1. C at the Σ5 (210)[001] symmetric tilt grain boundary in fcc Ir, 1.21 solute atoms per nm²: GGA-PBEsol (remark: the same calculation in r2SCAN missed its lab check) segregation energy from its most stable site in bulk Ir (negative if bound) (most stable site) -1.71 eV
2. amorphous-like RuO₂ layer on Ru(0001) with 3.8 surface OH per nm² (modelling Ru's native oxide), MoCl5 adsorbed on a full inhibitor layer of bis(dimethylamino)dimethylsilane (bound by SiMe2(NMe2)2 + H* → SiC4H12N* + C2H7N; 1.9 per nm²), less one molecule per cell,, 1.57 nm² cell, gas at 10 Pa: transition-state theory on r2SCAN+rVV10 (remark: not checked against measurements; its electronic state is in doubt; one patch of a glass that a learned potential made; with estimated vibrations) log10 of the equilibrium fractional coverage by the intact molecule, ignoring reactions (400 °C) 0.0
3. the reaction NH2N* → NH2* + N* on Ru(0001): rev-vdW-DF2 (remark: this method missed its lab check) activation barrier from the adsorbed reactant 0.51 eV
4. the gas-phase reaction SiCp(OMe)3 → Si(OMe)3 + Cp: a collision-limit estimate on ωB97M(2)//PBE0-D3(BJ) (remark: not checked against measurements) log10 of an upper bound on the high-pressure rate constant in s⁻¹ (200 °C) -17.4, log10 of an upper bound on the high-pressure rate constant in s⁻¹ (300 °C) -10.9, log10 of an upper bound on the high-pressure rate constant in s⁻¹ (400 °C) -6.3